DFT results

Holes in the valence band of trigonal Na2(NH3)2B12H12 (P-3m1) was studied in r²SCAN + spin-orbit coupling (remark: The holes are so heavy that they may hop rather than move in bands, which the calculation assumes), where its absolute Seebeck coefficient S(T = 900 K) at doping level N = 1e+18 cm⁻³ equals 879 uV/K, its absolute Seebeck coefficient S(T = 900 K) at doping level N = 1e+19 cm⁻³ equals 681 uV/K, its absolute Seebeck coefficient S(T = 900 K) at doping level N = 1e+20 cm⁻³ equals 482 uV/K and its absolute Seebeck coefficient S(T = 900 K) at doping level N = 1e+21 cm⁻³ equals 283 uV/K.
Electrons in Ba3SrCa2W2O12 (P1) was studied in r²SCAN + spin-orbit coupling, where its absolute Seebeck coefficient S(T = 900 K) at doping level N = 1e+18 cm⁻³ equals -739 uV/K, its absolute Seebeck coefficient S(T = 900 K) at doping level N = 1e+19 cm⁻³ equals -540 uV/K, its absolute Seebeck coefficient S(T = 900 K) at doping level N = 1e+20 cm⁻³ equals -343 uV/K and its absolute Seebeck coefficient S(T = 900 K) at doping level N = 1e+21 cm⁻³ equals -150 uV/K.
Electron carriers in orthorhombic WO3 (Pnma) was studied in HSE06 + spin-orbit coupling, where its absolute Seebeck coefficient S(T = 900 K) at doping level N = 1e+18 cm⁻³ equals -689 uV/K, its absolute Seebeck coefficient S(T = 900 K) at doping level N = 1e+19 cm⁻³ equals -492 uV/K, its absolute Seebeck coefficient S(T = 900 K) at doping level N = 1e+20 cm⁻³ equals -300 uV/K and its absolute Seebeck coefficient S(T = 900 K) at doping level N = 1e+21 cm⁻³ equals -117 uV/K.
Holes in the valence band of tetragonal KLiTe (P4/nmm) was studied in r²SCAN + spin-orbit coupling, where its absolute Seebeck coefficient S(T = 900 K) at doping level N = 1e+18 cm⁻³ equals 696 uV/K, its absolute Seebeck coefficient S(T = 900 K) at doping level N = 1e+19 cm⁻³ equals 498 uV/K, its absolute Seebeck coefficient S(T = 900 K) at doping level N = 1e+20 cm⁻³ equals 304 uV/K and its absolute Seebeck coefficient S(T = 900 K) at doping level N = 1e+21 cm⁻³ equals 141 uV/K.
Holes in the valence band of orthorhombic K2PdS2 (Immm) was studied in r²SCAN + spin-orbit coupling (remark: The undoped crystal's own electrons and holes change the coefficient by 10 μV/K or more up to 10¹⁸ per cm³ at 900 K, and the second set's often at heavier doping and lower temperature too. Those values hang on the gap, and on giving electrons and holes the same relaxation time. r2SCAN usually makes a gap too narrow. HSE06 gives these bands a gap of 2.24 eV), where its absolute Seebeck coefficient S(T = 900 K) at doping level N = 1e+18 cm⁻³ equals 539 uV/K, its absolute Seebeck coefficient S(T = 900 K) at doping level N = 1e+19 cm⁻³ equals 621 uV/K, its absolute Seebeck coefficient S(T = 900 K) at doping level N = 1e+20 cm⁻³ equals 426 uV/K and its absolute Seebeck coefficient S(T = 900 K) at doping level N = 1e+21 cm⁻³ equals 228 uV/K.
Within HSE06 + spin-orbit coupling, electron carriers in monoclinic Lu2TiO5 (C2/c) is found to have an absolute Seebeck coefficient S(T = 900 K) at doping level N = 1e+18 cm⁻³ of -811 uV/K, an absolute Seebeck coefficient S(T = 900 K) at doping level N = 1e+19 cm⁻³ of -613 uV/K, an absolute Seebeck coefficient S(T = 900 K) at doping level N = 1e+20 cm⁻³ of -414 uV/K and an absolute Seebeck coefficient S(T = 900 K) at doping level N = 1e+21 cm⁻³ of -218 uV/K.
Electron carriers in hexagonal CaAuSb (P63mc) was studied in r²SCAN + spin-orbit coupling (remark: The undoped crystal's own electrons and holes change the coefficient by 10 μV/K or more up to 10¹⁹ per cm³ at 300 K, up to 10²⁰ at 600 K and up to 10²⁰ at 900 K, and the second set's often at heavier doping and lower temperature too. Those values, of which some even have their sign reversed, hang on the overlap, and on giving electrons and holes the same relaxation time. r2SCAN can close a real gap), where its absolute Seebeck coefficient S(T = 900 K) at doping level N = 1e+18 cm⁻³ equals -23 uV/K, its absolute Seebeck coefficient S(T = 900 K) at doping level N = 1e+19 cm⁻³ equals -27 uV/K, its absolute Seebeck coefficient S(T = 900 K) at doping level N = 1e+20 cm⁻³ equals -64 uV/K and its absolute Seebeck coefficient S(T = 900 K) at doping level N = 1e+21 cm⁻³ equals -100 uV/K.
Electron carriers in tetragonal Mg(BH4)2 (P42nm) was studied in HSE06 + spin-orbit coupling, where its absolute Seebeck coefficient S(T = 900 K) at doping level N = 1e+18 cm⁻³ equals -576 uV/K, its absolute Seebeck coefficient S(T = 900 K) at doping level N = 1e+19 cm⁻³ equals -378 uV/K and its absolute Seebeck coefficient S(T = 900 K) at doping level N = 1e+20 cm⁻³ equals -191 uV/K.
Holes in the valence band of monoclinic Sr2Nb2O7 (C2/m) was studied in r²SCAN + spin-orbit coupling, where its absolute Seebeck coefficient S(T = 900 K) at doping level N = 1e+18 cm⁻³ equals 825 uV/K, its absolute Seebeck coefficient S(T = 900 K) at doping level N = 1e+19 cm⁻³ equals 627 uV/K, its absolute Seebeck coefficient S(T = 900 K) at doping level N = 1e+20 cm⁻³ equals 429 uV/K and its absolute Seebeck coefficient S(T = 900 K) at doping level N = 1e+21 cm⁻³ equals 240 uV/K.
Within r²SCAN + spin-orbit coupling, holes in the valence band of hexagonal BaTiSi3O9 (P-6c2) is found to have an absolute Seebeck coefficient S(T = 900 K) at doping level N = 1e+18 cm⁻³ of 798 uV/K, an absolute Seebeck coefficient S(T = 900 K) at doping level N = 1e+19 cm⁻³ of 600 uV/K, an absolute Seebeck coefficient S(T = 900 K) at doping level N = 1e+20 cm⁻³ of 402 uV/K and an absolute Seebeck coefficient S(T = 900 K) at doping level N = 1e+21 cm⁻³ of 205 uV/K.
Within HSE06 + spin-orbit coupling, holes in the valence band of anti-La2O3-type Mg3Sb2 is found to have an absolute Seebeck coefficient S(T = 900 K) at doping level N = 1e+18 cm⁻³ of -107 uV/K, an absolute Seebeck coefficient S(T = 900 K) at doping level N = 1e+19 cm⁻³ of 215 uV/K and an absolute Seebeck coefficient S(T = 900 K) at doping level N = 1e+20 cm⁻³ of 161 uV/K.
Within r²SCAN + spin-orbit coupling, holes in the valence band of monoclinic Cs2GeSe4 (C2/m) is found to have an absolute Seebeck coefficient S(T = 900 K) at doping level N = 1e+18 cm⁻³ of 668 uV/K, an absolute Seebeck coefficient S(T = 900 K) at doping level N = 1e+19 cm⁻³ of 470 uV/K, an absolute Seebeck coefficient S(T = 900 K) at doping level N = 1e+20 cm⁻³ of 272 uV/K and an absolute Seebeck coefficient S(T = 900 K) at doping level N = 1e+21 cm⁻³ of 80 uV/K.
Electron carriers in monoclinic MoO3 (Pc) was studied in r²SCAN + spin-orbit coupling, where its absolute Seebeck coefficient S(T = 900 K) at doping level N = 1e+18 cm⁻³ equals -666 uV/K, its absolute Seebeck coefficient S(T = 900 K) at doping level N = 1e+19 cm⁻³ equals -468 uV/K, its absolute Seebeck coefficient S(T = 900 K) at doping level N = 1e+20 cm⁻³ equals -270 uV/K and its absolute Seebeck coefficient S(T = 900 K) at doping level N = 1e+21 cm⁻³ equals -83 uV/K.
Holes in the valence band of cubic Cd3ZnSe4 (P-43m) was studied in r²SCAN + spin-orbit coupling, where its absolute Seebeck coefficient S(T = 900 K) at doping level N = 1e+18 cm⁻³ equals 682 uV/K, its absolute Seebeck coefficient S(T = 900 K) at doping level N = 1e+19 cm⁻³ equals 493 uV/K, its absolute Seebeck coefficient S(T = 900 K) at doping level N = 1e+20 cm⁻³ equals 300 uV/K and its absolute Seebeck coefficient S(T = 900 K) at doping level N = 1e+21 cm⁻³ equals 142 uV/K.
Within r²SCAN + spin-orbit coupling, holes in the valence band of triclinic BiCuW2O8 (P-1) (remark: The undoped crystal's own electrons and holes change the coefficient by 10 μV/K or more up to 10¹⁸ per cm³ at 600 K and up to 10¹⁹ at 900 K, and the second set's often at heavier doping and lower temperature too. Those values, of which some even have their sign reversed, hang on the gap, and on giving electrons and holes the same relaxation time. r2SCAN usually makes a gap too narrow. HSE06 gives these bands a gap of 1.81 eV; The holes are so heavy that they may hop rather than move in bands, which the calculation assumes) is found to have an absolute Seebeck coefficient S(T = 900 K) at doping level N = 1e+18 cm⁻³ of -372 uV/K, an absolute Seebeck coefficient S(T = 900 K) at doping level N = 1e+19 cm⁻³ of 214 uV/K, an absolute Seebeck coefficient S(T = 900 K) at doping level N = 1e+20 cm⁻³ of 389 uV/K and an absolute Seebeck coefficient S(T = 900 K) at doping level N = 1e+21 cm⁻³ of 193 uV/K.
Within HSE06 + spin-orbit coupling, holes in the valence band of marcasite-type RuP2 is found to have an absolute Seebeck coefficient S(T = 900 K) at doping level N = 1e+18 cm⁻³ of 642 uV/K, an absolute Seebeck coefficient S(T = 900 K) at doping level N = 1e+19 cm⁻³ of 478 uV/K, an absolute Seebeck coefficient S(T = 900 K) at doping level N = 1e+20 cm⁻³ of 286 uV/K and an absolute Seebeck coefficient S(T = 900 K) at doping level N = 1e+21 cm⁻³ of 138 uV/K.